Simulation summary

At the HSEsol level, ZnMgS₂ (P4̄m2, tetragonal) shows an optical dielectric constant of 4.48, a lowest optical phonon frequency at Γ of 108 cm⁻¹ and a highest Γ-point phonon frequency including LO–TO splitting of 427 cm⁻¹.

According to r2SCANh, pyrochlore Pt₂Lu₂O₇ has an optical dielectric constant of 5.91, a lowest optical phonon frequency at Γ of 78 cm⁻¹ and a highest Γ-point phonon frequency including LO–TO splitting of 737 cm⁻¹.

At the HSE06, on the structure from r2SCAN+U level, WZrO₄ (I4₁/amd, tetragonal) shows an optical dielectric constant of 5.42.

According to PBE0, HfAl₂O₅ (Cmcm, orthorhombic) has an optical dielectric constant of 3.22, a lowest optical phonon frequency at Γ of -39 cm⁻¹ and a highest Γ-point phonon frequency including LO–TO splitting of 939 cm⁻¹.